Simulation summary

Formula	Case	Theory	Remark	Result
CNH* → NH* + C* on Si-terminated TaSi$_{2}$(10$\bar{1}$2)	-	rev-vdW-DF2	not checked against measurements; the surface itself rearranges	reaction energy with each species adsorbed separately -0.50 eV
non-crystalline Si$_{3}$N$_{4}$ with 4.3 surface NH$_{2}$ and 4.3 surface NH per square nanometer	reaction Mo(cht)(CO)3 → Mo(cht)(CO)2* + CO (Mo(cht)(CO)3 = tricarbonyl(cycloheptatriene)molybdenum) at a full inhibitor layer of acetylacetone (enol) (bound by Hacac + NH2* → C5H7O2* + NH3; 3.4 per nm²), less one molecule per cell,, supercell area of 1.16 nm²	r2SCAN+rVV10	not checked against measurements; its edge-sharing tetrahedra may be unusually reactive; one patch of a glass that a learned potential made; the separated products may be too high; the slab has a lower form	ΔE$_{rxn}$ (separated reactants → separated products) 1.88 eV
reaction Ru(acac)2(CO)2* + H* → Ru(acac)(CO)2* + Hacac* on Ru(10-15)	Hacac: acetylacetone (enol), acac: acetylacetonate	rev-vdW-DF2	this method puts whole depositions too far uphill	reaction energy with each species adsorbed separately -2.22 eV
reaction cyclo[C(CH2CH3)CH2CH2CHCH]* → EtCpH* + H* on Ir(111)	EtCpH: 1-ethylcyclopentadiene	RPBE//rev-vdW-DF2	not checked against measurements	reaction energy with each species adsorbed separately -0.41 eV
a-SiO$_{2}$ surface terminated by 4.1 Si-CH$_{3}$ nm⁻²	reaction HfCp(NMe2)3 → Hf(C5H5)(NMe2)2* + NMe2* (opening one of the surface's Si-O bonds; HfCp(NMe2)3 = (cyclopentadienyl)tris(dimethylamido)hafnium), supercell area of 1.45 nm²	HSE06-D3(BJ)//r2SCAN+rVV10	not checked against measurements; may include the release of crowding strain; one patch of a glass that a learned potential made; the slab may have a lower form	reaction energy with the products still adsorbed, referenced to the separated reactants -0.51 eV
CHOH* → CH* + OH* on Co(0001)	-	rev-vdW-DF2	not checked against measurements	reaction energy with each species adsorbed separately -1.03 eV
surface reaction CH$_{2}$CHC(O)CHCHCHC(ads) + O(ads) → CH$_{2}$CHC(O)CHCCHC(ads) + OH(ads) on Ni(111)	-	RPBE//rev-vdW-DF2	not checked against measurements; close to its periodic image, so may depend on the cell's size	reaction energy with each species adsorbed separately 0.43 eV
reaction Mo((CH3)3CNH)((CH3)3CN)(NH2)* → Mo((CH3)3CN)(NH2)* + (CH3)3CNH* on Mo/N-terminated β-Mo2N(001)	-	optB88-vdW//rev-vdW-DF2	this method puts whole depositions too far uphill; the program warned about an electronic state	reaction energy with each species adsorbed separately -0.07 eV
the reaction CHOH* → COH* + H* on W(110)	-	RPBE//rev-vdW-DF2	not checked against measurements	reaction energy with each species adsorbed separately -1.00 eV
the reaction MoOI3* → MoOI2* + I* on Si-terminated hexagonal MoSi2(10-11)	-	RPBE//rev-vdW-DF2	this method puts whole depositions too far uphill; the surface itself rearranges	reaction energy with each species adsorbed separately -0.87 eV
amorphous Si2N2O with 1.7 NH2, 3.4 OH and 3.4 NH per nm²	reaction O-H* + SiH3Cl → O-SiH3* + HCl, 1.18 nm² cell	r2SCAN+rVV10	not checked against measurements; its edge-sharing tetrahedra may be unusually reactive; one patch of a glass that a learned potential made; the slab has a lower form	reaction energy with the products still adsorbed, referenced to the separated reactants -0.39 eV; ΔE$_{rxn}$ (separated reactants → separated products) -0.22 eV; desorption energy E$_{des}$ of the gas-phase product 0.17 eV
a-Al$_{2}$O$_{3}$ slab with 7.2 surface OH per nm²	reaction O-H* + WCl5 → O-WCl4* + HCl at a full inhibitor layer of aniline (bound by aniline + OH* → C6H6N* + H2O; 4.5 per nm²), less one molecule per cell,, supercell area of 1.11 nm²	optB88-vdW//r2SCAN+rVV10	not checked against measurements; a surface atom is drawn up, over an unknown barrier; one patch of a glass that a learned potential made; the slab has a lower form	reaction energy with the products still adsorbed, referenced to the separated reactants 0.02 eV; ΔE$_{rxn}$ (separated reactants → separated products) 0.42 eV
bare Mo(110) slab	reaction AlMe2(OiPr) → AlMe(OiPr)* + Me* (AlMe2(OiPr) = isopropoxodimethylaluminium), supercell area of 1.12 nm²	r2SCAN+rVV10	not checked against measurements	ΔE$_{r}$ for forming the adsorbed products from the non-interacting reactants, with the surface annealed -3.42 eV
amorphous SiBCN with 8% H (modelled as Si28B24N54C8H10)	reaction Si-C + H2 → Si-H + H-C of one molecule with one Si-C bond, at one 1.96 Å bond picked as typical, with the attacked Si bonded to 3 N and 1 C, and the leaving C to 1 B and 3 Si at angles of 80°, 108° and 134° to the bond	PBE0-D3(BJ) on r2SCAN+rVV10 geometries	the same calculation in r2SCAN+rVV10 missed its lab check on reaction energies; the glass is a bond-switching model; other bonds change too; this glass's gap and easiest reactions may be those of defects	energy of the product minus that of the free molecule plus the empty glass 0.31 eV
reaction Ti(CH3NCH2)(N(CH3)2)* → Ti(N(CH3)2)* + CH3NCH2* on Al-terminated γ-TiAl(110)	-	r2SCAN+rVV10//rev-vdW-DF2	this method puts whole depositions too far uphill; the energy of spin polarization is rev-vdW-DF2's; the slab's lower magnetic state isn't used	reaction energy with each species adsorbed separately 1.22 eV
dissociation of adsorbed SiH$_{2}$Cl into SiH$_{2}$* and Cl* on Si-terminated C54 TiSi$_{2}$(111)	-	rev-vdW-DF2	not checked against measurements	reaction energy with each species adsorbed separately 0.00 eV
CH$_{3}$C(C)(CH$_{3}$)NH$_{2}$* → CH$_{3}$C(CH$_{3}$)NH$_{2}$* + C* on Rh(111)	-	RPBE//rev-vdW-DF2	not checked against measurements	reaction energy with each species adsorbed separately 0.48 eV
surface dissociation step Al(CH$_{2}$CHCH$_{2}$)I* + * → Al(CH$_{2}$CHCH$_{2}$)* + I* on Al/Co-terminated CoAl(110)	-	r2SCAN+rVV10//rev-vdW-DF2	this method puts whole depositions too far uphill; the slab's lower magnetic state isn't used	reaction energy with each species adsorbed separately -0.61 eV
otherwise clean Ge(001)-2×1, with its top layer of Si	reaction H* + H* → H2(g) (recombinative desorption) at the two atoms of one dimer (Si-H and Si-H), 2.56 nm² cell	rev-vdW-DF2//r2SCAN+rVV10	not checked against measurements	reaction energy ΔE$_{r}$ to the isolated products 1.76 eV; ΔE$_{rxn}$ (adsorbed products, before desorption) 1.71 eV; desorption energy E$_{des}$ (gaseous product) 0.05 eV
the reaction SiIOCH(CH2N(CH3)2)(CH3)* → SiOCH(CH2N(CH3)2)(CH3)* + I* on Ni-terminated δ-Ni2Si(100) (axes b < a < c)	-	optB88-vdW//rev-vdW-DF2	not checked against measurements	reaction energy with each species adsorbed separately -0.39 eV
aminated (001) monoclinic HfO$_{2}$ covered by 3.8 bridging NH$_{2}$ and 3.8 bridging OH per square nanometre	etch step HCl(g) → Cl (on 1 Hf) + H (on 1 O) (HCl splitting its H-Cl bond, starting over Hf and O), cell area 1.06 nm²	HSE06-D3(BJ)//r2SCAN+rVV10	not checked against measurements; the surface is metastable, as it has a lower form	reaction energy relative to the separated reactants -1.51 eV
SiI_ads + H_ads -> HI_ads + Si_ads on NiSi(111) (mixed Ni/Si-terminated)	-	r2SCAN+rVV10//rev-vdW-DF2	not checked against measurements	reaction energy with each species adsorbed separately 1.73 eV
Pt(CH$_{3}$)$_{2}$(CO)* → Pt(CH$_{3}$)$_{2}$* + CO* on Si-terminated PtSi(011) (b < a < c)	-	optB88-vdW//rev-vdW-DF2	this method puts whole depositions too far uphill; a pose with a barely broken bond is lower	reaction energy with each species adsorbed separately -0.01 eV
bare Cu(111) slab	reaction [C6H5S]* + Hf(NMe2)4 → NMe2* + [C6H5S]Hf(NMe2)3 (Hf(NMe2)4 = tetrakis(dimethylamido)hafnium) at a full inhibitor layer of benzenethiol (bound by PhSH → C6H5S* + ½ H2; 5.4 per nm²), less one molecule per cell,, supercell area of 1.48 nm²	rev-vdW-DF2//r2SCAN+rVV10	not checked against measurements	reaction energy with the products still adsorbed, referenced to the separated reactants 0.94 eV; ΔE$_{rxn}$ (separated reactants → separated products) 1.35 eV